First-principles data

formula, symmetry, case, functional, remark, result
MgCd2HgTe4, R3m, "(11-20) surface, 4.6 Å film", HSE06 hybrid DFT, -, electron affinity 3.18 eV
(110) tetragonal Ti4RuCoCu2 surface, P4mm, 8.6 Å thick film, DFT (PBEsol), -, work function 4.37 eV
Zr3SiO, Cmcm, "(100) surface, 3.5 Å film", DFT (PBEsol), -, average DOS within approximately ±0.2 eV of the Fermi level 0.643 states/eV per atom
monoclinic FrRbCu2Te2, Cm, -, r2SCAN meta-GGA, -, formation enthalpy -0.70 eV/atom
orthorhombic ScVO4 (scandium vanadate), Cmcm, "Hf on the vanadium site (Hf_V), 1 out of 6", r2SCAN+rVV10, -, substitution energy E_sub 1.06 eV
(001) orthorhombic CrCo2 surface, Cmcm, 9.8 Å thick film, DFT (PBEsol), doubtful, surface formation energy 3.12 J m⁻²
trigonal HgP2, P-3m1, -, TASK, -, average DOS within approximately ±0.4 eV of the Fermi level 0.005 states/eV per atom
Au2Pd3Sn2, C2/m, "(001) surface, 6.5 Å film", r2SCAN meta-GGA, -, work function 4.52 eV